Calculated properties

1. NaCsGeCl6 (F-43m): PET-MAD-S 1.6 (machine-learned potential) (remark: without LO-TO splitting) highest Γ-point phonon frequency 311 cm-1